DFT results

Formula & Space group & Case & Functional & Remark & Result & expt. \\
\hline
BiAu$_2$Mg & P4/mmm & (110) surface plane, slab thickness = 7.3 Å & DFT-PBEsol & - & surface energy 0.7 J/m^2 & - \\
Al$_2$Cu$_8$NiRu & P3m1 & - & DFT-PBEsol & - & N(E) within ~0.4 eV of E$_F$ 0.545 states/eV per atom & - \\
Cu$_2$Rh$_3$CoMo$_2$ & C222 & - & DFT-r2SCAN & - & mean Co–neighbor distance (12 nearest neighbors) 2.641 Å & - \\
In$_6$PAs$_4$Sb & P3m1 & neutral vacant In site (site 5 of 6), 36 atoms per supercell & DFT-HSE06 & - & computed occupied-unoccupied gap 0.000 eV & - \\
Pt$_5$SbSi & P4/mmm & - & DFT-r2SCAN & - & N(E) within ~0.4 eV of E$_F$ 0.412 states/eV per atom & - \\
MgIn5Se8 & I-4m2 & - & r2SCAN+SOC & - & N(E) within ~0.4 eV of E$_F$ 0.213 states/eV per atom & - \\
wurtzite ZnSe & - & - & DD-r2SCANH & - & computed widest gap in the density of states around E$_F$ 2.890 eV; computed occupied-unoccupied gap 2.890 eV & band gap 2.8 eV (wurtzite) \\
Y4Co3Ga & Pmm2 & - & DFT-HSE06 & - & computed E$_g$ 0.0 eV & - \\
SnY$_2$C & R-3m & (11-20) surface plane, slab thickness = 3.6 Å & DFT-r2SCAN & - & work function 2.7 eV & - \\
MoMgCa$_2$O$_6$ & Fm-3m & - & DFT-HSE06 & - & computed E$_g$ 3.4 eV & - \\
tetragonal Heusler Rh$_2$MnSb & - & Fe incorporated on the Mn sublattice, site fraction 1/8 & DFT-r2SCAN & - & N(E) within ~0.4 eV of E$_F$ 0.374 states/eV per atom; spin polarization ratio near the Fermi energy 7.12 %; net spin magnetic moment per cell 35.24 Bohr magnetons; highest spin magnetic moment among all atomic sites 4.057 Bohr magnetons & - \\
CuAuRb$_2$Te$_2$ & - & film with its surfaces parallel to the (100) planes, ≈8-Å-thick layer with the outermost Rb substituted by Cs, indices in the ordered crystal's lattice basis & DFT-HSE06 & - & fraction of incident light absorbed by the unsupported film at 193 nm 12.15 % & - \\
B$_4$PAs$_2$Sb & Pmm2 & neutral As-on-Sb antisite, 32-site supercell, all Δμ = 0 relative to the elemental phases & DFT-PBEsol & - & defect formation energy -1.1 eV & - \\
AlRu$_2$Si & P4/mmm & (110) surface plane, slab thickness = 8.3 Å & DFT (LDA) & doubtful & N(E) within ~0.2 eV of E$_F$ 0.639 states/eV per atom & - \\
Ba2Mg6In & C2/m & (100) surface, 21.2 Å film & DFT-HSE06 & doubtful: it includes the strain energy of another functional's geometry & surface energy 0.5 J/m^2 & - \\
AlMo$_4$GeC$_2$ & P-6m2 & neutral N interstitial, 32-site supercell, all Δμ = 0 relative to the elemental phases & DFT-PBEsol & - & defect formation energy -1.3 eV & - \\
hexagonal Gd$_2$O$_3$ & P-3m1 & Na incorporated on the Gd sublattice, 8.33% Na doping & DFT-PBEsol & - & net spin magnetic moment per cell 75 Bohr magnetons; highest spin magnetic moment among all atomic sites 6.818 Bohr magnetons & - \\
CuLi$_3$Cl$_4$ & R3m & (11-20) surface plane, slab thickness = 5.7 Å & DFT-PBEsol & - & conduction band minimum below the vacuum level 2.4 eV & - \\
rock-salt ZrC & Fm-3m & Ca substituting for Zr, 1 in 16 & r2SCAN+D3(BJ)-ATM & - & N(E) within ~0.4 eV of E$_F$ 0.235 states/eV per atom & - \\
Ca2Pt6Si3 & P31m & neutral Pt vacancy (10-fold site), 33-atom cell & DFT-r2SCAN & - & greatest distance moved by any host atom 0.180 Å & - \\
Sn$_2$Ag$_2$Ba$_3$ & C2/m & (001) surface plane, slab thickness = 7.8 Å & DFT-r2SCAN & - & surface energy 0.6 J/m^2 & - \\
NbSe5 & Cmcm & sheet, 1 layer & DFT (LDA) & doubtful & work function 4.4 eV & - \\
NbTaTi$_2$C$_4$ & P4mm & (110) surface plane, slab thickness = 8.8 Å & GAM & - & work function 3.7 eV & - \\
Sr3YZn4 & P4/mmm & (110) surface, 7.9 Å film & vdW-DF-C09 & - & work function 1.7 eV & - \\